Calculated properties

Within r2SCAN+rVV10, SiH3(NMe2) adsorbed on fluorinated bixbyite Y2O3(111), with 9.3 F per nm² (adsorbed as the whole molecule, 0.52 per square nanometre) (remark: one of several forms of this termination) is found to have a shortest N-Y bond length between adsorbate and surface of 2.47 Å, a shortest H-Y bond length between adsorbate and surface of 2.29 Å, a shortest Si-O bond length between adsorbate and surface of 1.72 Å, a largest adsorption-induced change in Si-N bond length of 0.184 Å, a largest adsorption-induced change in Si-H bond length of 0.114 Å and a largest adsorption-induced change in C-N bond length of 0.012 Å.